We ran scalar-relativistic r2SCAN on a single gas-phase pair of neutral Be and Te atoms (head-on impact, CM-frame energies, lowest electronic state obtained) (remark: not checked against measurements) and found that its distance of closest approach at 1 eV is 1.606 Å, its distance of closest approach at 3 eV is 1.522 Å, its distance of closest approach at 10 eV is 1.345 Å, its distance of closest approach at 30 eV is 1.099 Å, its distance of closest approach at 100 eV is 0.811 Å and its distance of closest approach at 300 eV is 0.588 Å.
We ran scalar-relativistic ωB97M-V on an isolated pair of neutral Rb and Re atoms (lowest electronic state found, head-on collision, by centre-of-mass energy) (remark: not checked against measurements) and found that its distance of closest approach at 300 eV is 0.942 Å, its distance of closest approach at 1000 eV is 0.694 Å and its distance of closest approach at 3000 eV is 0.512 Å.
When a single gas-phase pair of neutral Mn and Fe atoms (head-on impact, CM-frame energies, lowest electronic state obtained) is calculated with scalar-relativistic MP2 (remark: not checked against measurements; less sure, as one determinant describes the pair poorly; far from CCSD(T), as second order isn't enough), the distance of closest approach at 3 eV is 1.302 Å.
We ran scalar-relativistic ωB97M-V on a single gas-phase pair of neutral Mg and Cl atoms (head-on impact, CM-frame energies, lowest electronic state obtained) (remark: not checked against measurements) and found that its distance of closest approach at 1 eV is 1.649 Å, its distance of closest approach at 3 eV is 1.572 Å, its distance of closest approach at 10 eV is 1.408 Å, its distance of closest approach at 30 eV is 1.173 Å, its distance of closest approach at 100 eV is 0.847 Å and its distance of closest approach at 300 eV is 0.609 Å.
We ran scalar-relativistic PBE0 on a single gas-phase pair of neutral Al and V atoms (head-on impact, CM-frame energies, lowest electronic state obtained) (remark: not checked against measurements) and found that its distance of closest approach at 1 eV is 1.859 Å, its distance of closest approach at 3 eV is 1.714 Å, its distance of closest approach at 10 eV is 1.445 Å, its distance of closest approach at 30 eV is 1.179 Å, its distance of closest approach at 100 eV is 0.913 Å and its distance of closest approach at 300 eV is 0.652 Å.
We ran scalar-relativistic ωB97M-V on a single gas-phase pair of neutral Ge and Rh atoms (head-on impact, CM-frame energies, lowest electronic state obtained) (remark: not checked against measurements) and found that its distance of closest approach at 1 eV is 1.701 Å, its distance of closest approach at 3 eV is 1.642 Å, its distance of closest approach at 10 eV is 1.511 Å, its distance of closest approach at 30 eV is 1.331 Å, its distance of closest approach at 100 eV is 1.096 Å and its distance of closest approach at 300 eV is 0.860 Å.
We ran scalar-relativistic LDA on a single gas-phase pair of neutral C and Sn atoms (head-on impact, CM-frame energies, lowest electronic state obtained) (remark: not checked against measurements) and found that its distance of closest approach at 1 eV is 1.466 Å, its distance of closest approach at 3 eV is 1.408 Å, its distance of closest approach at 10 eV is 1.277 Å, its distance of closest approach at 30 eV is 1.089 Å, its distance of closest approach at 100 eV is 0.842 Å and its distance of closest approach at 300 eV is 0.631 Å.
When a single gas-phase pair of neutral Fe and Y atoms (head-on impact, CM-frame energies, lowest electronic state obtained) is calculated with scalar-relativistic LDA (remark: not checked against measurements), the distance of closest approach at 1 eV is 1.500 Å, the distance of closest approach at 3 eV is 1.454 Å, the distance of closest approach at 10 eV is 1.350 Å, the distance of closest approach at 30 eV is 1.199 Å, the distance of closest approach at 100 eV is 0.989 Å and the distance of closest approach at 300 eV is 0.794 Å.
When a single gas-phase pair of neutral H and Xe atoms (head-on impact, CM-frame energies, lowest electronic state obtained) is calculated with scalar-relativistic PBE0 (remark: not checked against measurements), the distance of closest approach at 1000 eV is 0.2115 Å and the distance of closest approach at 3000 eV is 0.1126 Å.
We ran scalar-relativistic CCSD(T) on an isolated pair of neutral Na and Mg atoms (lowest electronic state found, head-on collision, by centre-of-mass energy) (remark: not checked against measurements) and found that its distance of closest approach at 1 eV is 2.293 Å, its distance of closest approach at 3 eV is 1.868 Å, its distance of closest approach at 10 eV is 1.353 Å, its distance of closest approach at 30 eV is 1.043 Å, its distance of closest approach at 100 eV is 0.789 Å and its distance of closest approach at 300 eV is 0.541 Å.
When an isolated pair of neutral Li and Si atoms (lowest electronic state found, head-on collision, by centre-of-mass energy) is calculated with scalar-relativistic PBE0 (remark: not checked against measurements), the distance of closest approach at 1 eV is 1.619 Å, the distance of closest approach at 3 eV is 1.473 Å, the distance of closest approach at 10 eV is 1.144 Å, the distance of closest approach at 30 eV is 0.836 Å, the distance of closest approach at 100 eV is 0.581 Å and the distance of closest approach at 300 eV is 0.3859 Å.
When a single gas-phase pair of neutral Mg and Sr atoms (head-on impact, CM-frame energies, lowest electronic state obtained) is calculated with scalar-relativistic Hartree-Fock (remark: not checked against measurements), the distance of closest approach at 1 eV is 2.990 Å, the distance of closest approach at 3 eV is 2.359 Å, the distance of closest approach at 10 eV is 1.759 Å, the distance of closest approach at 30 eV is 1.371 Å, the distance of closest approach at 100 eV is 1.002 Å and the distance of closest approach at 300 eV is 0.719 Å.